When CoPtPdNi₅ (space group P4/mmm, No. 123) is calculated with PBEsol, the electronic density of states near the Fermi level (within about 0.4 eV) is 1.388 states/eV per atom, the spin polarization near the Fermi level is -57.71 % and the maximum local spin moment is 1.847 Bohr magnetons.

We ran PBEsol+DMFT on In7NiSe8 (space group Cm) (middle pair) and found that its largest long-lived d-shell local moment in the paramagnetic state is 0.163 Bohr magnetons and its largest instantaneous d-shell magnetic moment is 0.992 Bohr magnetons.

We ran r2SCAN+rVV10 on Ge substituting for Fe in CuAl2-type Fe₂B (sublattice concentration 1/16) and found that its electronic density of states near the Fermi level (within about 0.4 eV) is 0.485 states/eV per atom, its spin polarization near the Fermi level is -44.22 %, its M_tot per cell is 33.09 Bohr magnetons and its maximum local spin moment is 2.541 Bohr magnetons.

We ran HSE06 on Ag₂HgSiS₂Se₂ (space group Fmm2, No. 42) and found that its calculated max. energy gap near EF is 1.075 eV and its calculated energy gap between occupied and unoccupied states is 1.075 eV.